Simulation summary

amorphous indium gallium zinc oxide with an atomic ratio of In:Ga:Zn = 2:1:2, O atom (bonded to 2 In, 1 Ga and 1 Zn; 3.75 Å from the defect) at interstitial H (charge +1; as a hydroxyl; nearest metals Zn at 2.5 Å, In at 2.7 Å, Zn at 2.7 Å, In at 2.8 Å and In at 3.5 Å) by r²SCAN (remark: not checked against measurements; a learned potential made the glass; includes a lasting rearrangement of the glass; without the cell's charged background, about 0.2 eV higher per unit of positive charge; with the core hole its sign may differ) → O 1s binding energy shift in the initial-state approximation, relative to the O mean in the pristine film 0.79 eV, O 1s binding energy shift in the initial-state approximation, relative to the same atom without the defect 0.11 eV
a-In-Zn-O (cation ratio In:Zn = 1:2), O atom (bonded to 2 In and 2 Zn; 2.84 Å from the defect) at an O vacancy with one H 2.4 Å away (charge -1; as H on metal; the missing O was bonded to 2 In and 2 Zn; the metals nearest to the vacant site are In at 1.8 Å, Zn at 2.2 Å, In at 2.4 Å, Zn at 2.4 Å and Zn at 3.5 Å) by r²SCAN (remark: not checked against measurements; a learned potential made the glass; it may ionize in a larger cell; metals trap two of the electrons, and in HSE06 such forms are almost never as stable as charge +1; without the cell's charged background, about 0.2 eV higher per unit of positive charge; with the core hole its sign may differ) → O 1s binding energy shift in the initial-state approximation, relative to the O mean in the pristine film -0.20 eV, O 1s binding energy shift in the initial-state approximation, relative to the same atom without the defect -0.01 eV
amorphous In2O3, O atom (neighbours In at 2.09 Å (which has 6 O), In at 2.16 Å (5 O), In at 2.19 Å (5 O), In at 2.26 Å (6 O)), defect-free, quenched sample 7 by r²SCAN (remark: not checked against measurements; a learned potential made the glass) → O 1s binding energy shift in the initial-state approximation, relative to the O mean in the pristine film 0.24 eV
amorphous indium gallium zinc oxide with an atomic ratio of In:Ga:Zn = 1:4:1, O atom (bonded to 1 In and 2 Ga; 3.27 Å from the defect) at an O vacancy (charge 0; the missing O was bonded to 1 In, 1 Ga and 2 Zn; nearest metals Zn at 1.7 Å, In at 1.7 Å, Zn at 1.8 Å, Ga at 2.4 Å and Ga at 3.6 Å) by r²SCAN (remark: not checked against measurements; a learned potential made the glass; with the core hole its sign may differ) → O 1s binding energy shift in the initial-state approximation, relative to the O mean in the pristine film 0.06 eV, O 1s binding energy shift in the initial-state approximation, relative to the same atom without the defect -0.06 eV
a-Ga-Zn-O (cation ratio Ga:Zn = 2:1), O atom (bonded to 1 Ga and 2 Zn; 2.76 Å from the defect) at an O vacancy holding two H (charge +2; as one H on metal and a hydroxyl; the missing O was bonded to 2 Ga and 1 Zn; nearest metals Ga at 1.8 Å, Ga at 1.9 Å, Zn at 3.2 Å, Ga at 3.4 Å and Ga at 3.5 Å) by r²SCAN (remark: not checked against measurements; a learned potential made the glass; without the cell's charged background, about 0.2 eV higher per unit of positive charge; with the core hole its sign may differ) → O 1s binding energy shift in the initial-state approximation, relative to the O mean in the pristine film -0.06 eV, O 1s binding energy shift in the initial-state approximation, relative to the same atom without the defect 0.91 eV
Ga2O3 with an amorphous structure, O atom (bonded to 3 Ga; 2.76 Å from the defect) (the lower in shift of 2 such) at an O vacancy holding one H (charge +1; as H on metal; the missing O was bonded to 3 Ga; nearest metals Ga at 1.9 Å, Ga at 2.2 Å, Ga at 2.6 Å, Ga at 2.7 Å and Ga at 2.9 Å) by r²SCAN (remark: not checked against measurements; a learned potential made the glass; without the cell's charged background, about 0.2 eV higher per unit of positive charge; with the core hole its sign may differ) → O 1s binding energy shift in the initial-state approximation, relative to the O mean in the pristine film 0.43 eV, O 1s binding energy shift in the initial-state approximation, relative to the same atom without the defect 0.15 eV
a-In-Ga-O (cation ratio In:Ga = 1:5), O atom (bonded to 1 In and 2 Ga; 3.20 Å from the defect) (the higher in shift of 2 such) at an O vacancy (charge 0; the missing O was bonded to 3 Ga; nearest metals Ga at 1.4 Å, Ga at 1.6 Å, Ga at 2.8 Å, Ga at 3.2 Å and Ga at 3.4 Å) by r²SCAN (remark: not checked against measurements; a learned potential made the glass; with the core hole its sign may differ) → O 1s binding energy shift in the initial-state approximation, relative to the O mean in the pristine film -0.05 eV, O 1s binding energy shift in the initial-state approximation, relative to the same atom without the defect -0.24 eV
a-In-Ga-O (cation ratio In:Ga = 1:2), O atom (bonded to 3 Ga; 2.90 Å from the defect) at an O vacancy holding one H (charge -1; as H on metal; the missing O was bonded to 1 In and 2 Ga; nearest metals Ga at 1.7 Å, Ga at 1.9 Å, In at 2.2 Å, In at 3.2 Å and Ga at 3.5 Å) by r²SCAN (remark: not checked against measurements; a learned potential made the glass; the structure isn't a minimum in HSE06; metals trap two of the electrons, and in HSE06 such forms are almost never as stable as charge +1; without the cell's charged background, about 0.2 eV higher per unit of positive charge; with the core hole its sign may differ) → O 1s binding energy shift in the initial-state approximation, relative to the O mean in the pristine film 0.42 eV, O 1s binding energy shift in the initial-state approximation, relative to the same atom without the defect 0.04 eV